First-principles data

## RbYScBr6 [P-31c]
r²SCAN+rVV10 results
ΔHf: -2.0 eV/atom

## Ir3Au2In8 [Cmmm]
r2SCAN results
ΔHf: -0.3 eV/atom